Calculated properties

formula; symmetry; theory; formation energy per atom [eV per atom]
Ca2Sb; I4/mmm, no. 139; GGA-PBEsol; -0.91